Computed values

Q: What does r2SCAN give for Sc2Al in P63/mmc?
A: The Al atomic magnetic moment μ(Al) is -0.04 μB.

Q: What does r2SCAN give for BaCuAl2 in R3m?
A: The Ba atomic magnetic moment μ(Ba) is 0.06 μB.

Task: estimate the r²SCAN+rVV10 result for C10H10CuN2O6P2 in P-1.
Answer: Cu atomic magnetic moment μ(Cu) 0.68 μB

Q: What does r2SCAN give for Ni6Pt5Cu in Immm?
A: The Cu atomic magnetic moment μ(Cu) is 0.05 μB.

Task: estimate the r2SCAN result for FeNi12Rh5 in Cmmm.
Answer: Fe atomic magnetic moment μ(Fe) 3.20 μB

Q: What does r²SCAN+U+rVV10 give for MnH2Br6 in C2/c?
A: The Mn atomic magnetic moment μ(Mn) is 3.50 μB.

Q: What does r²SCAN+U give for RbU(SO4)2 in P63/mmc?
A: The U atomic magnetic moment μ(U) is 2.61 μB.

Q: What does r2SCAN give for Co8Cu in I4/mmm?
A: The Cu atomic magnetic moment μ(Cu) is 0.07 μB.

Q: What does r2SCAN give for NaRuO2 in C2/m?
A: The Ru atomic magnetic moment μ(Ru) is 0.65 μB and the O atomic magnetic moment μ(O) is 0.08 μB.

Q: What does r²SCAN+rVV10 give for MnMo6Te6 in C2/m?
A: The Mn atomic magnetic moment μ(Mn) is 4.34 μB.

Q: What does r²SCAN+U give for SrPb2CrF8 in P-1?
A: The Cr atomic magnetic moment μ(Cr) is 3.06 μB.

Q: What does r²SCAN+rVV10 give for Cs2Li2VTe4 in C222?
A: The V atomic magnetic moment μ(V) is 1.25 μB and the Te atomic magnetic moment μ(Te) is -0.05 μB.

Task: estimate the r²SCAN+rVV10 result for K2NpPuS4 in P2/m.
Answer: Np atomic magnetic moment μ(Np) 3.63 μB and Pu atomic magnetic moment μ(Pu) 4.77 μB

Task: estimate the r2SCAN result for Fe6NiRh5 in Immm.
Answer: Ni atomic magnetic moment μ(Ni) 0.74 μB

Q: What does r2SCAN give for Ni14AlGe in P4/mmm?
A: The Al atomic magnetic moment μ(Al) is -0.04 μB.

Q: What does r2SCAN give for Zr6MnTe2 in P-62m?
A: The Mn atomic magnetic moment μ(Mn) is 2.75 μB.

Task: estimate the r2SCAN result for EuMnH5 in Pnma.
Answer: Eu atomic magnetic moment μ(Eu) 6.54 μB and Mn atomic magnetic moment μ(Mn) -1.47 μB

Q: What does r²SCAN+rVV10 give for Rb2CeUS4 in P2/m?
A: The Ce atomic magnetic moment μ(Ce) is 1.05 μB and the U atomic magnetic moment μ(U) is 2.56 μB.

Task: estimate the r2SCAN result for Rb2KCmF6 in P21/c.
Answer: magnetic moment per Cm site 6.36 μB

Task: estimate the r²SCAN+rVV10 result for Cs3CeBi2Se6 in C2/m.
Answer: Ce atomic magnetic moment μ(Ce) 1.02 μB

Task: estimate the r2SCAN result for Ni14RhAu in Amm2.
Answer: Rh atomic magnetic moment μ(Rh) 0.65 μB and Au atomic magnetic moment μ(Au) 0.11 μB

Q: What does r2SCAN give for Pd14PtBi in Amm2?
A: The Pt atomic magnetic moment μ(Pt) is 0.20 μB.

Task: estimate the r²SCAN+U result for manganomanganic oxide in I41/a.
Answer: O atomic magnetic moment μ(O) 0.00 μB

Task: estimate the r2SCAN result for Ni6PtSb in P-6m2.
Answer: Pt atomic magnetic moment μ(Pt) 0.30 μB

Task: estimate the r2SCAN result for Ca2SnMoO6 in P21/c.
Answer: Mo atomic magnetic moment μ(Mo) 1.07 μB

Q: What does r2SCAN give for CaRhF6 in R-3?
A: The Rh atomic magnetic moment μ(Rh) is 0.59 μB and the F atomic magnetic moment μ(F) is 0.04 μB.

Q: What does r2SCAN give for Sc4AgIn in C2/m?
A: The Ag atomic magnetic moment μ(Ag) is 0.04 μB.

Q: What does r2SCAN give for BaCuMnS3 in Cmcm?
A: The Cu atomic magnetic moment μ(Cu) is -0.11 μB and the Mn atomic magnetic moment μ(Mn) is 4.01 μB.

Q: What does r2SCAN give for Y5In2Ge in I4/mcm?
A: The Ge atomic magnetic moment μ(Ge) is -0.04 μB.

Q: What does r²SCAN+U give for KIn2CrF6 in Pnnm?
A: The Cr atomic magnetic moment μ(Cr) is 2.42 μB.

Task: estimate the r2SCAN result for Co2VSe4 in C2/m.
Answer: Co atomic magnetic moment μ(Co) 0.75 μB and V atomic magnetic moment μ(V) 1.89 μB

Q: What does r2SCAN give for YSc6Zr in P-6m2?
A: The Y atomic magnetic moment μ(Y) is 0.27 μB and the Zr atomic magnetic moment μ(Zr) is 0.59 μB.